Formula; Symmetry; Theory; Remark; Energy of mixing from La4GeP2Se and La4SiP2Se in the P-1 structure [meV/atom]
GeLa8P4Se2Si; P-1; optPBE-vdW; doubtful: it includes the strain energy of another functional's geometry; -1.021